First-principles data

According to PET-OMAD-S (machine-learned potential), CsGeBiCl6 [P312] has a shear modulus (VRH average) of 4.05 GPa, a polycrystalline Young's modulus (Hill) of 10.94 GPa, an elastic tensor component C11 of 22.67 GPa, an elastic tensor component C12 of 14.10 GPa, an elastic tensor component C13 of 9.33 GPa and an elastic tensor component C33 of 11.52 GPa.
At the EAM (force field) level, MgFePd6 [Cmcm] shows a shear modulus (VRH average) of 41.06 GPa, a polycrystalline Young's modulus (Hill) of 113.9 GPa, a max. Γ phonon freq. (computed cell) of 387.1 cm-1, a ΔE vs. I4mm order of 24.48 meV atom⁻¹, a Poisson's ratio ν_H in the Hill approximation of 0.387 and a speed of sound (longitudinal, polycrystalline) of 4.737 km/s.
According to PET-OMat-S (machine-learned potential), MoInO4 [P-3m1] has a shear modulus (VRH average) of 15.83 GPa, a polycrystalline Young's modulus (Hill) of 40.78 GPa, an elastic tensor component C11 of 81.07 GPa, an elastic tensor component C12 of 39.45 GPa, an elastic tensor component C13 of 16.77 GPa and an elastic tensor component C33 of 29.48 GPa.
At the LDA level, LiVPtZn [F-43m] (lattice fixed to that of LiNbPtZn) shows a shear modulus (VRH average) of 58.57 GPa, a polycrystalline Young's modulus (Hill) of 149.4 GPa, an elastic tensor component C11 of 148.5 GPa, an elastic tensor component C12 of 92.18 GPa, an elastic tensor component C44 of 95.21 GPa and a Poisson's ratio ν_H in the Hill approximation of 0.276.
According to rVV10, C6H9GaF3NO [P2_1/c] has a shear modulus (VRH average) of 7.04 GPa, a polycrystalline Young's modulus (Hill) of 18.33 GPa and a Poisson's ratio ν_H in the Hill approximation of 0.302.
At the PBEsol level, RbKBa2P2 [P-4m2] shows a shear modulus (VRH average) of 10.99 GPa, a polycrystalline Young's modulus (Hill) of 28.81 GPa, an elastic tensor component C11 of 39.51 GPa, an elastic tensor component C12 of 22.74 GPa and an elastic tensor component C13 of 14.00 GPa.
At the PBEsol level, KO2Cl [Cmcm] shows a shear modulus (VRH average) of 8.37 GPa, a polycrystalline Young's modulus (Hill) of 22.22 GPa, a Poisson's ratio ν_H in the Hill approximation of 0.327, a speed of sound (longitudinal, polycrystalline) of 3.615 km/s and a speed of sound (shear waves, polycrystal) of 1.833 km/s.
According to MACE-MPA-0 (machine-learned potential), Sr6Al2O [Fm-3m] has a shear modulus (VRH average) of 17.54 GPa, a polycrystalline Young's modulus (Hill) of 42.57 GPa, an elastic tensor component C11 of 39.92 GPa, an elastic tensor component C12 of 17.13 GPa, an elastic tensor component C44 of 23.43 GPa and a Poisson's ratio ν_H in the Hill approximation of 0.213.
At the SevenNet-l3i5 (machine-learned potential) level, Lu2CN2O2 [P-3m1] shows a shear modulus (VRH average) of 36.62 GPa, a polycrystalline Young's modulus (Hill) of 100.8 GPa, an elastic tensor component C11 of 193.7 GPa, an elastic tensor component C12 of 99.96 GPa, an elastic tensor component C13 of 97.32 GPa and an elastic tensor component C33 of 257.0 GPa.
According to PET-OMat-S (machine-learned potential), Li2MgSiTe4 [I-4] (lattice fixed to that of Li2MgGeTe4) has a shear modulus (VRH average) of 11.50 GPa, a polycrystalline Young's modulus (Hill) of 29.55 GPa, an elastic tensor component C11 of 33.24 GPa, an elastic tensor component C12 of 15.27 GPa, an elastic tensor component C13 of 18.81 GPa and an elastic tensor component C33 of 33.55 GPa.
According to PET-OMat-S (machine-learned potential), Ba2MgHgO4 [P2/m] has a shear modulus (VRH average) of 10.39 GPa, a polycrystalline Young's modulus (Hill) of 28.90 GPa, a Poisson's ratio ν_H in the Hill approximation of 0.391, a speed of sound (longitudinal, polycrystalline) of 3.468 km/s, a speed of sound (shear waves, polycrystal) of 1.466 km/s and a Θ_D (elastic) of 170.6 K.
At the PET-OMAD-S (machine-learned potential) level, Ta2MoO8 [Cmmm] shows a shear modulus (VRH average) of 73.56 GPa, a polycrystalline Young's modulus (Hill) of 198.7 GPa, a Poisson's ratio ν_H in the Hill approximation of 0.350, a speed of sound (longitudinal, polycrystalline) of 7.041 km/s, a speed of sound (shear waves, polycrystal) of 3.381 km/s and a Θ_D (elastic) of 472.5 K.
At the MACE-MPA-0+D3(BJ) (machine-learned potential) level, In2Al2P3Sb [Cm] (on the lattice of Ga2Al2P3Sb) shows a shear modulus (VRH average) of 23.23 GPa, a polycrystalline Young's modulus (Hill) of 64.97 GPa, a Poisson's ratio ν_H in the Hill approximation of 0.398, a speed of sound (longitudinal, polycrystalline) of 5.415 km/s, a speed of sound (shear waves, polycrystal) of 2.225 km/s and a Θ_D (elastic) of 267.4 K.
According to PET-MAD-S 1.6 (machine-learned potential), Sn3Ge5Si6 [Cm] has a shear modulus (VRH average) of 39.10 GPa, a polycrystalline Young's modulus (Hill) of 97.94 GPa, a Poisson's ratio ν_H in the Hill approximation of 0.252, a Vickers hardness predicted by an empirical model of 5.904 GPa, a speed of sound (longitudinal, polycrystalline) of 5.162 km/s and a speed of sound (shear waves, polycrystal) of 2.971 km/s.
At the MACE-MPA-0 (machine-learned potential) level, Na2InGaSe4 [Amm2] shows a shear modulus (VRH average) of 6.16 GPa, a polycrystalline Young's modulus (Hill) of 17.36 GPa, a Poisson's ratio ν_H in the Hill approximation of 0.409, a speed of sound (longitudinal, polycrystalline) of 3.226 km/s, a speed of sound (shear waves, polycrystal) of 1.265 km/s and a Θ_D (elastic) of 138.2 K.
At the MACE-MPA-0 (machine-learned potential) level, Mn2Ti3GaS8 [R-3m] (remark: not the ground state) shows a shear modulus (VRH average) of 31.63 GPa, a polycrystalline Young's modulus (Hill) of 84.25 GPa, an elastic tensor component C11 of 125.3 GPa, an elastic tensor component C12 of 55.75 GPa, an elastic tensor component C13 of 61.15 GPa and an elastic tensor component C33 of 149.1 GPa.